Simulation summary

compound & symmetry & case & theory & result \\
\hline
K$_{2}$TeBrF$_{6}$ & #225 & under 2 GPa pressure & DFT (PBEsol) & DOS near E$_{F}$ (about ±0.2 eV) 0.342 states/eV per atom \\
Sb$_{3}$GaPAs$_{3}$ & #25 & - & DFT-LDA & B$_{0}$ 54 GPa \\